Simulation summary

| compound | symmetry | case | method | result |
|---|---|---|---|---|
| Mo₂Ru₅ | R-3m, No. 166 | Au atom occupying a Ru lattice site (Au(Ru)) (site 3 of 3), 5% Au | r²SCAN | lattice parameter a 2.721 Å; c 46.78 Å; mean dopant–neighbour distance over the 12 closest atoms 2.745 Å; change in average atomic volume 0.848 % |
| Nb₂PtNi | P4/mmm, No. 123 | - | r²SCAN | lattice parameter a 3.892 Å; c 4.006 Å |
| Cd₈S₇Se | Pmm2, No. 25 | Cu atom occupying a Cd lattice site (Cu(Cd)) (site 2 of 6), 1 in 16 | r²SCAN | lattice parameter a 4.145 Å; lattice constant b 8.294 Å; c 11.74 Å; mean dopant–neighbour distance over the 4 closest atoms 2.320 Å; change in average atomic volume -2.232 % |
| TiV2Cr | P4/mmm | - | r²SCAN | lattice parameter a 2.943 Å; c 6.310 Å |